BLYP predicts that CuAl2-type Zr₂Ni has a net magnetization of 0.00 μB/atom.